crystal  functional  remark  ΔH_rxn(298 K) [eV]
Rh(CH₂CHCH₂)(CO)₂(g) + 7/2 O₃(g) → Rh(s) + 5 CO₂(g) + 5/2 H₂O(g)  CCSD(T) with measured sublimation enthalpies  -  -29.90
deposition of solid W from WCl₅ vapor and 5/2 equiv of gaseous Al(CH₃)₃ with 5/2 Al(CH₃)Cl₂ and 5/2 C₂H₆ as gaseous byproducts  ωB97M(2) with measured sublimation enthalpies  the same calculation in ωB97M-V missed its lab check  -6.59
the reaction Mo(PhMe)2(g) + 3 H2(g) → Mo(s) + PhMe(g) + 7/2 C2H4(g)  CCSD(T) with measured sublimation enthalpies  -  -0.18